Calculated properties

LAK on r2SCAN geometries run on amorphous InGaZnO4 (cooled at 270 K/ps), O atom (bonded to 2 Ga and 2 Zn; 3.96 Å from the defect) at an O vacancy holding one H (charge -1; as H on metal; the missing O was bonded to 2 In, 1 Ga and 1 Zn; nearest metals In at 1.9 Å, Ga at 1.9 Å, Zn at 2.0 Å, In at 2.7 Å and Ga at 3.6 Å) (remark: such values missed their lab check; a learned potential made the glass; it may ionize in a larger cell; metals trap two of the electrons, and in HSE06 such forms are almost never as stable as charge +1) finished: ¹⁷O quadrupolar coupling constant C_Q = 2.76 MHz